Simulation summary

## AgZnAl14 (Amm2)
r2SCAN results
volume-normalised absorption cross-section of a small spherical particle in water over 400–700 nm: 2.7 μm²/μm³
volume-normalised absorption cross-section of a small spherical particle in water over 700–1350 nm: 0.90 μm²/μm³

## Y6RuS4 (Cmcm)
r2SCAN results
volume-normalised absorption cross-section of a small spherical particle in water over 400–700 nm: 29 μm²/μm³
volume-normalised absorption cross-section of a small spherical particle in water over 700–1350 nm: 8.9 μm²/μm³

## Sc4Ni3Cu (P4/mmm)
r2SCAN results
volume-normalised absorption cross-section of a small spherical particle in water over 400–700 nm: 22 μm²/μm³
volume-normalised absorption cross-section of a small spherical particle in water over 700–1350 nm: 8.7 μm²/μm³

## Ti2WP2 (P4/mbm)
r2SCAN results
volume-normalised absorption cross-section of a small spherical particle in water over 400–700 nm: 17 μm²/μm³
volume-normalised absorption cross-section of a small spherical particle in water over 700–1350 nm: 4.3 μm²/μm³

## Sc3Zr2Ag (P4/mmm)
r2SCAN results
volume-normalised absorption cross-section of a small spherical particle in water over 400–700 nm: 19 μm²/μm³
volume-normalised absorption cross-section of a small spherical particle in water over 700–1350 nm: 5.6 μm²/μm³

## RhPd2Be3 (P4/mmm)
r2SCAN results
volume-normalised absorption cross-section of a small spherical particle in water over 400–700 nm: 17 μm²/μm³
volume-normalised absorption cross-section of a small spherical particle in water over 700–1350 nm: 6.1 μm²/μm³

## Mg2ZnIn2 (Amm2)
r2SCAN results
volume-normalised absorption cross-section of a small spherical particle in water over 400–700 nm: 6.0 μm²/μm³
volume-normalised absorption cross-section of a small spherical particle in water over 700–1350 nm: 1.9 μm²/μm³

## Ta6NbW5 (Immm)
r2SCAN results
volume-normalised absorption cross-section of a small spherical particle in water over 400–700 nm: 14 μm²/μm³
volume-normalised absorption cross-section of a small spherical particle in water over 700–1350 nm: 4.9 μm²/μm³

## LaCo2Ga2 (I4/mmm)
r2SCAN results
volume-normalised absorption cross-section of a small spherical particle in water over 400–700 nm: 19 μm²/μm³
volume-normalised absorption cross-section of a small spherical particle in water over 700–1350 nm: 4.3 μm²/μm³

## CaPdAl (Imma)
r2SCAN results
volume-normalised absorption cross-section of a small spherical particle in water over 400–700 nm: 31 μm²/μm³
volume-normalised absorption cross-section of a small spherical particle in water over 700–1350 nm: 5.0 μm²/μm³

## Y2PtGe3 (Fmmm)
r2SCAN results
volume-normalised absorption cross-section of a small spherical particle in water over 400–700 nm: 13 μm²/μm³
volume-normalised absorption cross-section of a small spherical particle in water over 700–1350 nm: 5.1 μm²/μm³

## Sr2PdAl2 (C2/c)
r2SCAN results
volume-normalised absorption cross-section of a small spherical particle in water over 400–700 nm: 24 μm²/μm³
volume-normalised absorption cross-section of a small spherical particle in water over 700–1350 nm: 6.5 μm²/μm³

## ScMgZn2 (Fm-3m)
r2SCAN results
volume-normalised absorption cross-section of a small spherical particle in water over 400–700 nm: 16 μm²/μm³
volume-normalised absorption cross-section of a small spherical particle in water over 700–1350 nm: 6.0 μm²/μm³

## Ca2Pt4AlGe3 (P-4m2)
r2SCAN results
volume-normalised absorption cross-section of a small spherical particle in water over 400–700 nm: 29 μm²/μm³
volume-normalised absorption cross-section of a small spherical particle in water over 700–1350 nm: 5.8 μm²/μm³

## La4MgIn12 (Im-3m)
r2SCAN results
volume-normalised absorption cross-section of a small spherical particle in water over 400–700 nm: 17 μm²/μm³
volume-normalised absorption cross-section of a small spherical particle in water over 700–1350 nm: 3.2 μm²/μm³

## Ca2IrGa2 (C2/m)
r2SCAN results
volume-normalised absorption cross-section of a small spherical particle in water over 400–700 nm: 21 μm²/μm³
volume-normalised absorption cross-section of a small spherical particle in water over 700–1350 nm: 7.2 μm²/μm³

## Ba2Mg3Pt2 (C2/m)
r2SCAN results
volume-normalised absorption cross-section of a small spherical particle in water over 400–700 nm: 25 μm²/μm³
volume-normalised absorption cross-section of a small spherical particle in water over 700–1350 nm: 6.3 μm²/μm³

## Zr2NbRh5 (Pbam)
r2SCAN results
volume-normalised absorption cross-section of a small spherical particle in water over 400–700 nm: 9.6 μm²/μm³
volume-normalised absorption cross-section of a small spherical particle in water over 700–1350 nm: 4.1 μm²/μm³

## Co3Pt (Pmm2)
r2SCAN results
volume-normalised absorption cross-section of a small spherical particle in water over 400–700 nm: 11 μm²/μm³
volume-normalised absorption cross-section of a small spherical particle in water over 700–1350 nm: 3.2 μm²/μm³

## Ni2SbSe2 (P63/mmc)
r²SCAN+rVV10 results
volume-normalised absorption cross-section of a small spherical particle in water over 400–700 nm: 14 μm²/μm³
volume-normalised absorption cross-section of a small spherical particle in water over 700–1350 nm: 5.9 μm²/μm³

## Heusler Ru2MnSn
r2SCAN results
volume-normalised absorption cross-section of a small spherical particle in water over 400–700 nm: 11 μm²/μm³
volume-normalised absorption cross-section of a small spherical particle in water over 700–1350 nm: 4.9 μm²/μm³

## Y5MgAg4 (P4/mmm)
r2SCAN results
volume-normalised absorption cross-section of a small spherical particle in water over 400–700 nm: 31 μm²/μm³
volume-normalised absorption cross-section of a small spherical particle in water over 700–1350 nm: 8.3 μm²/μm³

## Co5Ga4Ge (P4/mmm)
r2SCAN results
volume-normalised absorption cross-section of a small spherical particle in water over 400–700 nm: 18 μm²/μm³
volume-normalised absorption cross-section of a small spherical particle in water over 700–1350 nm: 7.0 μm²/μm³

## LaPd4Zn6 (P-6m2)
r2SCAN results
volume-normalised absorption cross-section of a small spherical particle in water over 400–700 nm: 26 μm²/μm³
volume-normalised absorption cross-section of a small spherical particle in water over 700–1350 nm: 2.2 μm²/μm³